First-principles data

| Formula | System | Theory | Remark | Isotropic hyperfine parameter a(⁶⁹Ga) [MHz] | Axial hyperfine coupling constant b of ⁶⁹Ga (with A∥ = a + 2b) [MHz] |
|---|---|---|---|---|---|
| gallium(III) nitride | defect pair of a S dopant on a N site and a Ca dopant on a Ga site, charge +1, spin 1/2, about Cs symmetry, nucleus: Ga with 4 N at 1.93 to 1.95 Å, 4.64 Å from the atom with the most spin, mean of 2 alike | HSE06 | the isotropic part lacks core polarization | -5.17 | 3.12 |